Calculated properties

1. hexagonal MoP (P6̄m2, hexagonal), free-standing (101̄0) nanofilm (thickness 0.56 nm), 4-atomic-layer slab, asymmetrically terminated, topmost layer P: RPBE on rescaled r²SCAN geometries (remark: this method missed its lab check on elements' work functions) work function Φ averaged over both faces 4.61 eV